Mg₉Mo₃O₁₆ (space group #3)
functional: r²SCAN+U
density: 4.06 g/cm³
energy above competing phases: 54 meV/atom

Y₃Mn₄Fe₄ScO₁₆ (space group #1)
functional: DFT-r2SCAN
density: 4.85 g/cm³
energy above competing phases: 19 meV/atom
cohesive energy: 5.89 eV/atom

GdGe₂₆Si₂₆P (space group #160)
functional: DFT-r2SCAN
density: 3.99 g/cm³
energy above competing phases: 97 meV/atom
cohesive energy: 4.22 eV/atom

V₂W₃O₁₄ (space group #166)
functional: r²SCAN+U+rVV10
density: 5.62 g/cm³
energy above competing phases: 109 meV/atom

MgTi2B6 (space group P6/mmm)
functional: DFT-r2SCAN
density: 3.86 g/cm³
energy above competing phases: 4 meV/atom
cohesive energy: 6.14 eV/atom
states at Fermi level: 0.10 per eV per atom

LuB (space group #63)
functional: DFT-r2SCAN
density: 9.32 g/cm³
energy above competing phases: 108 meV/atom
cohesive energy: 5.73 eV/atom
states at Fermi level: 0.52 per eV per atom

Cu₁₅TaNb₄S₂₀ (space group #111)
functional: DFT-r2SCAN
density: 4.33 g/cm³
energy above competing phases: 0 meV/atom
cohesive energy: 4.48 eV/atom

In₃AlSe₄ (space group #121)
functional: r²SCAN+rVV10
density: 5.39 g/cm³
energy above competing phases: 78 meV/atom
cohesive energy: 3.47 eV/atom